DFT results

With PBEsol ΔSCF on r2SCAN+rVV10 geometries, we obtain for a C atom (in C4H13N2OSn; bonded to 3 H and N; C-N 1.48 Å; one of 2 alike) of the adsorbed product of the step O-Sn(NMe2)3* + H2O → O-Sn(NMe2)2(OH)* + HNMe2 (earlier: Sn(NMe2)4 binds at O-H and loses NMe2 as HNMe2) on InGaZnO4 (amorphous, 6.9 surface OH per nm²) (coverage 0.86 per nm²) (remark: not checked against measurements; one small patch, and a learned potential made the glass; the surface is metastable, as it has a lower form; the product may have lower forms) a C 1s core-electron binding energy shift (ΔCEBE) relative to C attached to 3 H and one N in gaseous Sn(N(CH3)2)4 of -0.81 eV.
Calculations on H2O on Cp-precovered Ir(111) (1.9 Cp/nm²) (1.61 nm² cell) with RPBE//rev-vdW-DF2 (remark: the same calculation in rev-vdW-DF2 missed its lab check on clean surfaces; the layer rearranges into a lower form than its reference; the clean surface's cell may differ in width; it binds differently on the clean surface) yield an adsorption energy relative to that on the clean surface (positive = destabilized) of 0.14 eV.
Calculations on gaseous ScCl2(NiPr2) (name: dichloro(diisopropylamido)scandium) with ωB97X-D3(BJ) yield a charge on the Sc atom from Hirshfeld population analysis (HPA) of 0.51 e, a Hirshfeld net atomic charge on each chlorine of -0.30 e and a stockholder charge on the diisopropylamide ligand of 0.09 e.
Calculations on an O atom (of a hydroxyl; neighbours In at 2.10 Å (which has 6 O), In at 2.11 Å (5 O), In at 2.25 Å (6 O); H at 0.991 Å; 0.99 Å from the defect) at interstitial H (charge +1; as a hydroxyl; nearest metals In at 2.3 Å, In at 2.6 Å, In at 2.7 Å, In at 2.9 Å and In at 3.3 Å) in In-Ga-Zn oxide (amorphous, 3:1:1 metal atomic ratio) (1 eV broadening, energy scale calibrated to ZnO's measured peak) with r2SCAN with a full core hole (remark: not checked against measurements; a learned potential made the glass; includes a lasting rearrangement of the glass) yield an O K-edge absorption cross section at the 1st of 4 peaks of 1.05 Mb, a cross section at the 2nd of 4 maxima in the O K-edge NEXAFS of 0.91 Mb, a σ_abs at the 3rd of 4 O K-edge peaks of 0.95 Mb and a σ_peak (O K-edge, peak 4 of 4) of 0.64 Mb.
Calculations on the etch step (*Ge)(*Si)SiF2 + HF(g) + H2O(g) → (*Ge)SiF3 + *SiH + H2O(g) (HF breaking the Si-Si back bond, with H2O as the proton's relay; once the site has reacted with 1 HF) on Si0.5Ge0.5(100)-(2×1), with one H on each dimer atom (at the Si that starts bonded to F at 1.60, F at 1.61, Si at 2.35 and Ge at 2.39 Å, whose 2.35 Å bond breaks, 1.22 nm² cell) with RPBE//r2SCAN+rVV10 (remark: r2SCAN+rVV10 missed its lab check on barriers; a lower path may exist; one random arrangement of the alloy) yield a barrier height ΔE‡ above the adsorbed pre-reaction complex of 1.42 eV, an energy of the transition state with respect to the infinitely separated reactants of 1.28 eV and an Ea,rev (from adsorbed products) of 1.85 eV.
Calculations on a C atom (in C4H10O3P; bonded to 2 H and 2 C; one of 2 alike) of reacted BuPO3H2 (split into C4H10O3P (on Hf) and H (on O)) on HfO2 (amorphous, 6.7 surface OH per nm²) (coverage 0.42 per nm²) with r2SCAN+rVV10 (remark: one small patch, and a learned potential made the glass; other products may be lower) yield a minimum C–H bond length of 1.09 Å, a longest C–H bond length of 1.10 Å, a C-C bond distance of 1.53 Å and a z − z(top heavy atom of the adsorbate-free surface) of 1.7 Å.
Calculations on a gadolinium-for-aluminum substitution (Gd_Al) in ordered In0.5Al0.5P (No. 115) (with the pure elements as reservoirs) with HSE (remark: the guest's 4f shell is frozen; not checked against measurements) yield an E_form (EF at midgap) of -0.35 eV, a defect charge state q (EF at midgap) of 0.00 e and a formation energy (charge 0, Fermi level at VBM) of -0.35 eV.
With rev-vdW-DF2, we obtain for the HfSi(210) surface reaction SiHF* → SiH* + F* (Si-terminated slab, cell edges b < c < a) (remark: not checked against measurements) a reaction energy with each species adsorbed separately of -0.22 eV.
With RPBE//rev-vdW-DF2, we obtain for IrCl(CO)3* → Ir(CO)3* + Cl* on Si-terminated IrSi(011) (b < a < c) with 7.6 I nm⁻² preadsorbed (1.57 nm² cell) (remark: the saddle has no imaginary mode on a rigid slab; the layer rearranges into a higher form than its reference, and a lower one may exist) an apparent activation energy relative to the gas-phase reactant of 3.91 eV.
With HSE, we obtain for an O vacancy near the interface of amorphous SiO2 on β-Ga2O3(-201) (3.1 Å into the amorphous SiO2 from interface 2, at a site bonded to 2 Si) (remark: one site in one model; shallow levels aren't counted; includes a wider rearrangement of the stack; its rebonding leaves an atom further out short of a bond) a stable charge state at EF = VBM of β-Ga2O3 of 2 e and a stable charge with the Fermi level at the CBM of β-Ga2O3 of 0.00 e.
With rev-vdW-DF2, we obtain for the reaction NiCp(NO)* → Ni(NO)* + (Cp)* on Al/Ni-terminated NiAl(110) precovered with 3.0 (Cp) per nm² (1.64 nm² cell) (remark: this method missed its lab check on clean surfaces' barriers; a lower path may have been missed; only an estimate, as no saddle converged) an activation energy from the adsorbed reactant of 2.28 eV and an apparent activation energy relative to the gas-phase reactant of 0.70 eV.
Calculations on ZrAl3 (No. 139) (D023 structure, in tension along [110], other stresses relaxed) with r²SCAN yield a Young's modulus E in the linear elastic regime of 247 GPa.
Calculations on antipolar orthorhombic (Pbca) Hf0.5Zr0.5O2 with Zn on 6.25% of the cation sites and W on 6.25% of the cation sites (stress-free, one quasi-random Hf14Zr14Zn2W2O64 cell) with HSE06 on r2SCAN+rVV10 geometries (remark: not checked against measurements) yield a HOMO energy relative to the polar Pca2_1 phase, anion-aligned of 0.00 eV and a CBM position referenced to the CBM of the polar Pca21 phase, using anion alignment of -0.07 eV.
With r2SCAN molecular dynamics, we obtain for the recoil ejection of N from the surface of GaN(0001) with three F for every four top Ga atoms (kick along the outward normal to the N atom, which has 4 N-Ga bonds to the surface and lies 2.34 Å below the highest atom, 1.05 nm² cell at 0 K, one trajectory after a recoil of 11.44 eV) a force on nitrogen directed back towards the surface at 56.39 fs of 0.29 eV/Å and a force on nitrogen directed back towards the surface at 71.01 fs of 0.21 eV/Å.
Calculations on a copper-for-silicon substitution (Cu_Si) in sinoite (Si2N2O) (net spin 2 μB at charge -1 and 1 μB at charge -2) with HSE (remark: such values missed their lab check) yield a reorganization energy in charge state -1, from the optimized geometry of charge state -2 of 0.69 eV, a Huang–Rhys factor in charge state -1, starting from the geometry of charge state -2 of 10, a 1D effective phonon energy ħΩ, charge -1, -1/-2 CCD of 52 meV, a reorganization energy in charge state -2, from the optimized geometry of charge state -1 of 0.71 eV, a Huang–Rhys factor in charge state -2, starting from the geometry of charge state -1 of 11 and a 1D effective phonon energy ħΩ, charge -2, -1/-2 CCD of 52 meV.
With DD-RSH-CAM, we obtain for a palladium interstitial defect (Pd_i) in bromellite (BeO) (remark: a lower state may be missing; less sure for a partly filled d or f shell; the host's gap may be too wide; this method missed its lab check) a trap level Et − Ev (4+/3+) of 1.93 eV, a trap depth Ec − Et (4+/3+) of 9.73 eV, a trap level Et − Ev (3+/2+) of 2.90 eV, a trap depth Ec − Et (3+/2+) of 8.76 eV, a trap level Et − Ev (2+/1+) of 3.74 eV and a trap depth Ec − Et (2+/1+) of 7.92 eV.
With ωB97M-V/C-PCM//B3LYP-D4, we obtain for the oxidative attack of H2O2 together with NH3 on the Si–Si bond of the silicon model cluster SiH(SiH3)(OH)-SiH3 in water (3 further explicit waters, etchant at 1 mol/L, its parts already together, multistep oxidation) (remark: this method missed its lab check) a Gibbs energy change ΔG for forming the prereaction complex from the separated reactants at 25 °C of 24.5 kJ/mol, a G(TS1) − G(separated reactants) for Si–O bond formation with H transfer at 25 °C of 43.3 kJ/mol, a ΔGIM relative to the sum of the isolated reactants (adduct intermediate, T = 25 °C) of 30.8 kJ/mol, a Gibbs energy at 25 °C of the second activated complex (formation of Si–O, scission of Si–Si and O–O, transfer of hydrogen) taking the separated reactants as zero of 50.7 kJ/mol and a G(product complex) − G(separated reactants) at 25 °C of -506.3 kJ/mol.
With r2SCAN-D4//ωB97X-D3(BJ), we obtain for the gas-phase protolysis Ir(CH2CHCHCH2)Cp + HI → Ir(CH2CHCHCH2)I + CpH (remark: the same calculation in ωB97M-V missed its lab check on activation energies) a ΔH‡ (298 K, singlet path, vs. separated reactants) of 79.5 kJ/mol.
Calculations on a gallium-site vacancy neighboring a boron-for-gallium substitution (V_Ga–B_Ga) in GaAs (charge -1, spin 1, about Cs symmetry, nucleus: As with 4 Ga at 2.45 to 2.48 Å, 6.87 Å from the atom with the most spin, mean of 2 alike) with HSE (remark: the isotropic part lacks core polarization; in a test radical the isotropic part was over 25% off the all-electron value) yield an isotropic part of the ⁷⁵As hyperfine interaction of 9.07 MHz and a ⁷⁵As anisotropic hyperfine constant b (A∥ = a + 2b) of 8.50 MHz.
With r2SCAN with HSE06 band edges, we obtain for Sc on Nb's site in ferroelectric LiNbO3 (R3c) (in the growth that favours it most, with chemical potentials relative to the elements of -8.06 eV for Sc and -7.72 eV for Nb) (remark: not checked against measurements) a formation energy (charge +4, Fermi level at VBM) of -0.54 eV, a formation energy (charge +3, Fermi level at VBM) of 0.50 eV, a formation energy (charge +2, Fermi level at VBM) of 1.12 eV, a formation energy (charge +1, Fermi level at VBM) of 2.17 eV, a formation energy (charge -1, Fermi level at VBM) of 5.06 eV and a formation energy (charge -2, Fermi level at VBM) of 6.27 eV.
Calculations on Al on Sc's site in cubic Sc2O3 (Ia-3) (on the 8a site with 6 O neighbours at a mean 2.12 Å) with r²SCAN yield a minimum Al–O interatomic distance in charge state +2 of 1.87 Å and an off-center displacement of Al (charge state +2) of 0.18 Å.
With r2SCAN+rVV10, we obtain for the polar Pca2₁ phase of ZrO2 with 6.25 cat.% Y and 6.25 cat.% V (stress-free, one quasi-random Zr28Y2V2O64 cell) an effective coordination number around Y of 6.7, an average bond distance of Y to its bonded neighbors of 2.264 Å, an effective coordination number around Zr of 6.4, an average bond distance of Zr to its bonded neighbors of 2.133 Å, an effective coordination number around V of 4.6 and an average bond distance of V to its bonded neighbors of 1.832 Å.
Calculations on the band of the wag of NH2 bonded to Si (one mode per cell) at the reacting site before the step N-H* + HfCl4 → N-HfCl3* + HCl on amorphous Si3N4 with surface NH2 (4.3 nm⁻²) and NH (4.3 nm⁻²) (1.2 nm² cell) with rev-vdW-DF2 (remark: not checked against measurements; one small patch, and a learned potential made the glass) yield a per-cell infrared absorption intensity for light polarized normal to the surface of 30 km/mol.
With r²SCAN, we obtain for an O atom (bonded to 3 Ga; 2.65 Å from the defect) at an O vacancy holding two H (charge 0; as two H on metals; the missing O was bonded to 3 Ga; nearest metals Ga at 1.9 Å, Ga at 1.9 Å, Ga at 2.1 Å, Ga at 3.1 Å and Ga at 3.6 Å) in amorphous oxide of In and Ga in the atomic ratio 1:5 (remark: not checked against measurements; a learned potential made the glass; with the core hole its sign may differ) an initial-state O 1s core-level shift (CLS) from the mean O binding energy in the defect-free film of -0.48 eV and an initial-state ΔBE(O 1s) vs. the same atom without the defect of 0.06 eV.
Calculations on a mercury-for-silicon substitution (Hg_Si) in alpha-quartz SiO2 (No. 154) (charge +1, spin 3/2, about C1 symmetry, nucleus: Si with 4 O at 1.59 to 1.67 Å, 1.67 Å from the atom with the most spin) with r2SCAN on HSE06 geometries (remark: a lower, rearranged state exists; the ground state is unsure) yield a Voronoi spin population of the atom of -0.008 electrons.
With HSE06 ΔSCF on r2SCAN geometries, we obtain for a germanium-for-zinc substitution (Ge_Zn) in zinc-blende ZnS (No. 216) (charge +2, atom: Zn with 4 S at 2.30 to 2.46 Å, 3.9 Å from the defect) (remark: such values missed their lab check, which had only other elements) a Zn 2p core-level shift (CLS) referenced to the ideal bulk crystal of 0.90 eV.
With RPBE on rescaled r2SCAN geometries, we obtain for an isolated 1.45 nm thick (010) slab of PtSi (No. 62) (8 atomic layers, 300 K, current along [100]) (remark: not checked against measurements) a ballistic conductance per unit width G/W of 7.84 G₀/nm, a ballistic conductance normalised to cross-sectional area of 0.416 ×10¹⁵ S/m², a ballistic conductance per unit area normalised by its bulk value of 0.958 and a σ/σ_bulk (same constant τ) of 0.613.
Calculations on interstitial H in amorphous In-Al-Zn oxide (In:Al:Zn = 3:1:2) with HISS (remark: a learned potential made the glass; not checked against measurements) yield a SD over samples of ε(+1/-1) (most stable site for each charge, hydride only at q = -1) of 0.09 eV.
With r2SCAN+rVV10//rev-vdW-DF2, we obtain for the reaction NiCp(NO)* → Ni(cyclo[CCHCHCHCH])(NO)* + H* on Ni/Si-terminated NiSi(111) precovered with 5.2 CH3 per nm² (1.16 nm² cell) (remark: the same calculation in rev-vdW-DF2 missed its lab check on clean surfaces' barriers; the layer rearranges into a higher form than its reference, and a lower one may exist; an adsorbed state may be short-lived; the barrier may be too high, as the path starts above the reactants' lowest state) an activation energy from the adsorbed reactant of 1.85 eV.
With r2SCAN+rVV10, we obtain for the etch step (*Si)2(*SiCl)SiCl + CF3(g) → (*Si)2SiCl(CF3) + *SiCl• (CF3• breaking the Si-Si dimer bond) on chlorine-passivated Si(100)-2×1 surface with one chlorine atom on each dimer atom (1.18 nm² cell) (remark: its k-points omit Γ, so the gap may be too wide) a pre-reaction highest occupied energy level of the slab with respect to vacuum of -6.21 eV and an E_LUMO − E_vac of the slab before reaction of -4.71 eV.
With ωB97M-V/C-PCM//B3LYP-D4, we obtain for the wet hydrolysis step breaking the Si–C bond of SiF3–CH2OH, a low-k film cluster model with or without prior plasma exposure (3 further explicit waters, in pure water, associative path) (remark: this method missed its lab check) a Gibbs energy change ΔG for forming the prereaction complex from the separated reactants at 25 °C of 19.7 kJ/mol, a G(TS1) − G(separated reactants) for Si–O bond formation with H transfer at 25 °C of 51.8 kJ/mol, a ΔGIM relative to the sum of the isolated reactants (adduct intermediate, T = 25 °C) of 17.9 kJ/mol, a Gibbs energy of the second transition state relative to the separated reactants, Si–O forms, Si–C breaks and H transfer, 25 °C of 140.2 kJ/mol and a G(product complex) − G(separated reactants) at 25 °C of -87.0 kJ/mol.
Calculations on the ligand transfer F* + SiHCl(CH3)2 → Cl* + SiHF(CH3)2, which hands Cl to a top Al atom (originally bonded to 5 F) on (11-20) surface of α-AlF3 (1.39 nm² cell) with RPBE//r2SCAN+rVV10 (remark: not checked against measurements; the ligand ends on another atom) yield a reaction energy at infinite separation of both reactants and products of 0.05 eV and an energy of the desorbed gaseous product relative to its adsorbed state of -0.17 eV.